{"formula": "non-crystalline HfO2 layer over a non-crystalline InGaZn4O7 underlayer", "case": "added N atom (bonded to 2 O at 1.19 to 1.32 Å with an angle of 114°; 5.2 Å into the amorphous InGaZn4O7 from the interface) at N on O's site with added H (charge +6; 4.0 Å into the amorphous InGaZn4O7 from the interface) in a stack", "xc": "HSE06", "remark": "one small model of the interface; includes a wider rearrangement of the stack; an unsure alignment; atoms move off their sites", "ground-state intrinsic atomic orbital (IAO) charge on the nitrogen atom [e]": 0.31}